DFT results

Mg8Ag21Be3 (R3m); DFT (r2SCAN); formation energy: 0.0 eV/atom